TbIrSn (P-62m, No. 189); DFT-r2SCAN; density 12.31 g/cm³; energy above competing phases -69 meV/atom; states at Fermi level 0.76 per eV per atom